Calculated properties

We ran HSEsol on nickel(IV) oxide in P63mc and found that its computed electronic band gap is 2.60 eV.
We ran HSEsol on the (110) surface plane of Pd8Si2P in C2/m (d_slab = 11.6 Å) and found that its computed electronic band gap is 0.00 eV.
We ran PBEsol on the (11-20) surface plane of BaPdCuGa in R3m (d_slab = 8.7 Å) and found that its computed electronic band gap is 0.00 eV.
When the (11-20) surface plane of KBaSb in P63/mmc (d_slab = 8.9 Å) is calculated with MS2, the computed electronic band gap is 0.41 eV.